Calculated properties

Crystal  Case  Method  Remark  Anisotropic component (A∥ − A_iso)/2 of the ⁹¹Zr hyperfine tensor [MHz]
m-zirconia  (Nb_{Zr} + La_{Zr}) complex, charge +1, spin 1/2, about C1 symmetry, nucleus: Zr with 7 O at 2.03 to 2.51 Å, 2.51 Å from the atom with the most spin  PBEsol on HSE06 geometries  a lower, rearranged state exists; the isotropic part lacks core polarization  0.58